C11b niobium disilicide by r2SCAN → lattice constant a 3.272 Å, lattice constant c 8.201 Å, density 5.640 g/cm³, mean distance to the nearest neighbour 2.679 Å, shortest distance from Nb to its first shell of neighbours 2.695 Å, longest distance from Nb to its first shell of neighbours 2.718 Å; vs measured: NbSi2 (C40, P6222): density 5.66 g/cm³
ordered SrAuP₀.₅As₀.₅ in P6̄m2, #187, -1.2% uniaxial strain along [11-20] by r2SCAN → lattice constant a 4.421 Å, lattice constant c 8.540 Å, density 7.821 g/cm³, mean distance to the nearest neighbour 2.786 Å, shortest distance from Sr to its first shell of neighbours 3.283 Å, longest distance from Sr to its first shell of neighbours 3.366 Å
Cd3Sn2Se2Te3 in C2/m, -1.5% biaxial strain in the (001) plane by r2SCAN → lattice constant a 13.97 Å, lattice constant b 4.262 Å, lattice constant c 10.65 Å, density 6.745 g/cm³, mean distance to the nearest neighbour 2.868 Å, shortest distance from Cd to its first shell of neighbours 2.831 Å
Ge₁₁Si₂Sn in R3m, #160 by r2SCAN → lattice constant a 4.032 Å, lattice constant c 69.26 Å, density 4.975 g/cm³, mean distance to the nearest neighbour 2.449 Å
Zr2PdCu in P4/mmm, +2% uniaxial strain along [110] by r2SCAN → lattice constant a 3.366 Å, lattice constant c 6.347 Å, density 8.141 g/cm³, mean distance to the nearest neighbour 2.828 Å, shortest distance from Pd to its first shell of neighbours 2.866 Å, longest distance from Pd to its first shell of neighbours 3.366 Å
Cr3Si-type AlMo₃, +1% uniaxial strain along [111] by r2SCAN → lattice constant a 4.957 Å, density 8.584 g/cm³, mean distance to the nearest neighbour 2.550 Å, shortest distance from Al to its first shell of neighbours 2.763 Å, longest distance from Al to its first shell of neighbours 2.779 Å, mean transverse strain -0.292 %; vs measured: unstrained AlMo3 (A15, Pm-3n): a = 4.95 Å; unstrained AlMo3 (Pm-3n): density 8.619 g/cm³ (X-ray)
Ga₇N₅P₂ in I4̄m2, #119, +1% uniaxial strain along [001] by r2SCAN → lattice constant a 3.385 Å, lattice constant c 33.37 Å, density 5.387 g/cm³, mean distance to the nearest neighbour 2.038 Å, shortest distance from P to its first shell of neighbours 2.265 Å, longest distance from P to its first shell of neighbours 2.265 Å
MnOsSi₂ in P2₁, #4, at 12 GPa by PBEsol → lattice constant a 4.534 Å, lattice constant b 4.568 Å, lattice constant c 4.530 Å, density 10.66 g/cm³, mean distance to the nearest neighbour 2.296 Å, shortest distance from Os to its first shell of neighbours 2.351 Å